Calculated properties

| compound | symmetry | system | method | remark | result |
|---|---|---|---|---|---|
| hexagonal La2O3 | P-3m1 | Y on La's site, charge +1, spin 1/2, about C1 symmetry, nucleus: La with 7 O at 2.33 to 2.80 Å, 2.8 Å from the atom with the most spin | DD-PBE0 on HSE06 geometries | the isotropic part lacks core polarization | isotropic part of the ¹³⁹La hyperfine tensor -14.0 MHz; anisotropic HF constant b of ¹³⁹La (defined by A∥ = a + 2b) -0.79 MHz |
| NH3* → NH2* + H* on acac-precovered Mo(321) (1.8 acac/nm²) | - | 1.67 nm² cell, acac: acetylacetonate | rev-vdW-DF2 | this method missed its lab check on clean surfaces' barriers; the layer has a lower arrangement that the search missed; any barrier to entering the layer is left out | E_TS relative to the gas-phase reactant -0.50 eV |
| unsupported slab model of β-Ga2O3(100) built from 6 cation layers of the C2/m crystal | - | indexed on a 12.2 × 3.0 × 5.8 Å cell, 2×1 cell, bare, doped with 2 N for O and 1 O vacancy per 35 Å² cell, dopants in the second cation layer | r2SCAN+rVV10 | not checked against measurements | mean count of cations coordinating N 4; average N–ligand distance in the first coordination shell 1.920 Å; average Bader charge of N -1.58 e; d_min(N–V_O) 4.06 Å; shortest N–N distance 3.07 Å; shortest distance from O vacancy to N 2.28 Å |
| the aqueous equilibrium [Pt(C3H2O4)(H2O)2] ⇌ [Pt(C3H2O4)(OH)(H2O)]⁻ + H⁺ | - | ligand, in any protonation state: malonate | DLPNO-CCSD(T)/CBS//B3LYP-D4 plus ωB97M-V/SMD solvation with no outer waters and a literature proton hydration energy | the same calculation in ωB97M-V/SMD missed its lab check; the method's mean absolute error on like measurements is 4.4 log units; a structure keeps a stray imaginary mode | pK_a at 25 °C 5.4 |
| the reaction SiH2Cl2* → SiH2Cl* + Cl* on Si-terminated IrSi(011) (axes b < a < c) precovered with 19.1 Ir per nm² | - | 1.57 nm² cell | optB88-vdW//rev-vdW-DF2 | not checked against measurements; the surface itself rearranges; it may split as it lands; an adsorbed state may be short-lived | reaction energy E_rxn, non-interacting separate adsorbates -1.42 eV |
| SiO2/4H-SiC(11-20) stack | - | O atom (bonded to 1 C at 1.48 Å and 1 Si at 1.70 Å with an angle of 119°; 2.6 Å from the defect's centre; 0.9 Å into the amorphous SiO2 from the interface) at an O vacancy (charge 0; 3.1 Å into the amorphous SiO2 from the interface) in a stack | HSE06 ΔSCF | atoms' shifts narrowly missed their lab check; one small model of the interface | ΔE_B(O 1s) referenced to the average line position inside the a-SiO2 layer without the defect -0.84 eV |
| parallel WSi2N4 bilayer with the top layer sliding from AbBcBbA BcCaCcB to AbBcBbA CaAbAaC stacking | - | biaxially strained by +2%, stacking written from the bottom layer up, anion sites capitalized | rev-vdW-DF2 | not checked against measurements | a (constrained to the lattice constant of an identically strained monolayer) 2.967 Å; change in the electrostatic potential jump, upper minus lower vacuum -351.0 mV; switchable vertical polarization in 2D (half the absolute difference in areal dipole density between the two states) 1.554 pC/m; interlayer shear strength 525 MPa; monolayer C11^2D 491.9 N/m; monolayer C12^2D 120.8 N/m |
| clean tantalum (110) surface | - | ordered monolayer of the sulfonic acid C10H5F17O3S (R-SO3H → RSO3* + ½ H2, R = 1H,1H,2H,2H-perfluorodecyl) | optB88-vdW on rev-vdW-DF2 geometries | this kind of calculation missed its lab check | coverage Γ of lowest E per molecule (tested at 2.61, 3.26 and 3.72) 3.26 molecules/nm² |
| single Mo adatom on Al(111) with 0.25 ML Ga substituted into the top layer | - | - | r2SCAN+rVV10 | this method missed its lab check on metal adatoms; the adatom is metastable, as it's lower once it enters or rearranges the surface; functionals disagree on its spin; the added element's arrangement is assumed | E_ad, free-atom reference (negative for exothermic adsorption) -2.654 eV |
| α-Al2O3 | R-3c | Hg on Al's site, charge +2, spin 1/2, about C1 symmetry, nucleus: O with 3 Al at 1.89 to 2.02 Å and 1 Hg at 2.00 Å, 2.82 Å from the atom with the most spin | HSE06 | - | oxygen-17 hyperfine interaction tensor eigenvalue closest to zero 0.85 MHz; intermediate-magnitude principal value of the ¹⁷O hyperfine tensor 1.16 MHz; ¹⁷O HFC principal value A_ii (greatest in magnitude) -21.5 MHz; A_iso^core(¹⁷O) 5.69 MHz |
| reaction of adsorbed acac with adsorbed O to give adsorbed CH3C(O)CHC(CH2)O and OH on Ir(100) | - | acac: acetylacetonate | harmonic transition-state theory on rev-vdW-DF2 | this method missed its lab check on barriers | lg(k_f/s⁻¹) at 200 °C, site-normalised, unit coverages 4.3; lg(k_f/s⁻¹) at 300 °C, site-normalised, unit coverages 5.7; lg(k_f/s⁻¹) at 400 °C, site-normalised, unit coverages 6.7; log10 of the site-normalized backward rate constant in s⁻¹ at unit coverages, 300 °C 1.8 |
| adatom of Al on the Se face of free-standing Janus 2H-MoSSe monolayer | - | - | dielectric-dependent range-separated hybrid r2SCAN | a charge is only barely stable; such values missed their lab check | E(0/-) - E_VBM 2.56 eV; E_CBM - E(0/-) 0.04 eV; charge-state transition energy E(0/-1) on the absolute vacuum scale -3.78 eV |
| adsorbate-free β-Si3N4(10-10) | - | C atom (in C2H3O2; bonded to 2 O and C) of reacted acetic acid (split into C2H3O2 (on Si) and H (on N)), coverage 0.76 × 10¹⁴ cm⁻² | PBEsol ΔSCF on r2SCAN+rVV10 geometries | its lab check passed, but had no case like this; other products may be lower; less sure, as electrons probably drifted into a level that the hole pulls down | E_B(C 1s) (adsorbate-free surface E_vac = 0, calibrated to one experimental line) 294.89 eV |
| t-phase ZrO2 (space group P42/nmc) with 6.25 cation% Sc and 3.12 cation% W | - | no applied stress, one SQS realization with cell contents Zr29Sc2WO64 | GGA-PBEsol | not checked against measurements | calculated band gap (counting any defect levels) 2.91 eV |
| amorphous oxide of In and Zn in the atomic ratio 1:5 | - | O atom (bonded to 4 Zn; 3.06 Å from the defect) at an O vacancy (charge +2; the missing O was bonded to 4 Zn; nearest metals Zn at 2.0 Å, Zn at 2.1 Å, Zn at 2.3 Å, Zn at 2.5 Å and Zn at 3.3 Å) | r²SCAN | not checked against measurements; a learned potential made the glass; includes a lasting rearrangement of the glass; without the cell's charged background, about 0.2 eV higher per unit of positive charge; with the core hole its sign may differ | initial-state O 1s binding energy relative to the average for oxygen in the defect-free film 0.31 eV; initial-state O 1s core-level binding energy shift relative to the same atom in the defect-free structure 0.15 eV |
| wurtzite GaN | P63mc | Li on Ga's site next to Si on Ga's site, charge 0, spin 1/2, about Cs symmetry, nucleus: N with 3 Ga at 1.94 Å, with the most spin | HSE06 | - | smallest-magnitude principal value of the ¹⁴N hyperfine tensor -7.20 MHz; ¹⁴N HFC principal value A_ii (second largest in magnitude) -7.20 MHz; largest-magnitude principal component of the nitrogen-14 hyperfine interaction 103 MHz; core-polarization contribution to the ¹⁴N isotropic hyperfine coupling constant -37.1 MHz |
| amorphous InGaZnO4 (cooled at 270 K/ps) | - | O atom (neighbours Zn at 1.92 Å (which has 4 O), In at 2.08 Å (6 O), In at 2.09 Å (5 O)), defect-free, quenched sample 5, rearranged to a lower form, 1 eV broadening, energy scale calibrated to ZnO's measured peak | r2SCAN with a full core hole | not checked against measurements; a learned potential made the glass | O K-edge absorption intensity at the top of peak 1 of 2 (as a cross section) 0.94 Mb; O K-edge XAS peak cross-section (peak 2 of 2) 0.81 Mb |
| aqueous cleavage of the Si-O bond of Si(OH)3-OGe(OH)3 (a cluster model of SiGe's oxide) by OH⁻ with N(CH3)4⁺ | - | 3 more waters included explicitly, 1 mol dm⁻³ etchant with its components already associated, proceeds associatively | ωB97M-V/SMD//B3LYP-D4 | this method missed its lab check | electronic energy of the entrance-channel complex relative to the separated-reactant asymptote -117.5 kJ mol⁻¹; electronic energy of the first transition state (Si–O bond formation with hydrogen transfer) with respect to the isolated reactants -66.1 kJ mol⁻¹; electronic energy of the adduct intermediate relative to the separated reactants -103.5 kJ mol⁻¹; electronic energy of the second transition state (Si–O bond breaking) with respect to the isolated reactants -76.0 kJ mol⁻¹; electronic energy of the post-reactive complex measured from the reactants at infinite separation -108.5 kJ mol⁻¹ |
| SiH3 adsorbed on the Si-terminated Mo3Si(110) surface pre-covered by 14.8 F nm⁻² | - | in-plane cell area 1.35 nm² | optB88-vdW//rev-vdW-DF2 | the same calculation in rev-vdW-DF2 missed its lab check on clean surfaces; the surface itself rearranges; the layer rearranges into a lower form than its reference; the layer has a lower arrangement that the search missed; may include a further rebuilding of the surface | E_form using SiH4 gas and H2 gas as references -0.05 eV; ΔE_ads relative to the clean surface (positive = weaker adsorption) 0.94 eV |
| bixbyite In2O3 | - | Mg–F complex (Mg_In–F_i), charge -1, spin 1/2, on the In site with 6 O at a mean 2.18 Å, about C1 symmetry, nucleus: In with 5 O at 2.12 to 2.20 Å and 1 F at 2.13 Å, 3.11 Å from the atom with the most spin | DD-PBE0 on HSE06 geometries | a lower, rearranged state exists; the isotropic part lacks core polarization | ¹¹⁵In isotropic hyperfine constant -15.4 MHz; ¹¹⁵In anisotropic HF coupling A_aniso (A∥ = A_iso + 2A_aniso) -0.23 MHz |
| amorphous In-Zn oxide (In:Zn = 5:1) | - | O atom (bonded to 3 In at 2.07 to 2.10 Å), defect-free, quenched sample 6 | r2SCAN with semicore states | such values missed their lab check; a learned potential made the glass | ¹⁷O QCC (C_Q) 4.76 MHz |
| W(100) with one W atom 1.5 Å below the surface replaced by Ir | - | - | rev-vdW-DF2 | this method missed its lab check on pure metals | substitution energy of Ir for W relative to bulk Ir and bulk W 0.36 eV; seg. energy (ref. like site at depth 4.6 Å, negative favors this site) -0.11 eV |
| wurtzite-structure Al0.75Sc0.25N containing 4.17 at.% calcium and 4.17 at.% hafnium relative to total cations | - | stress-free, single Al32Sc12Hf2Ca2N48 special quasirandom structure, collective polarization reversal through the hexagonal-BN-like intermediate | r2SCAN+rVV10 | this method missed its lab check; real films switch at far lower fields | intrinsic coercive field from the maximum slope of the switching path, forward 14.6 MV/cm; intrinsic coercive field for backward switching, from the steepest slope of the energy path 12.4 MV/cm |
| aqueous cleavage of the Si-O bond of Si-OH at a corner of the cube Si8O12, whose other corners bear H (a cluster model of SiO2) by water (helped by H3PO4) | - | plus 3 explicit H2O, etchant conc. 1 M, proceeding associatively | ωB97M-V/C-PCM//B3LYP-D4 | this method missed its lab check | Gibbs free energy of association of the separated reactants into the reactant complex at 25 °C 19.3 kJ mol⁻¹; relative Gibbs free energy of TS1 (Si-O bond forming and 2 H transfers, 25 °C, separated reactants set to zero) 87.7 kJ mol⁻¹; G_rel(TS2) at 25 °C (Si–O bond rupture, isolated reactants = 0) 70.1 kJ mol⁻¹; relative Gibbs energy of the post-reaction complex (25 °C, separated reactants as zero) 22.9 kJ mol⁻¹ |